Calculated properties

DFT-r2SCAN predicts that Pd12AuIn3 (P4/mmm) has a density of states at the Fermi energy of 0.69 per eV per atom.
DFT-r2SCAN gives A15 iron a density of states at the Fermi energy of 0.85 per eV per atom.